Simulation summary

Crystal, Space group, Functional, Result
PaN2, Fm-3m, DFT (r2SCAN), maximum local magnetic moment 0.34 Bohr magnetons; saturation magnetization 0.21 T; magnitude of the spin polarization at the Fermi level 2 %; E(lowest non-FM order) − E(FM) 4 meV per magnetic atom
YCoH3, Pm-3m, DFT (r2SCAN), cell volume per atom 8.5 Å³/atom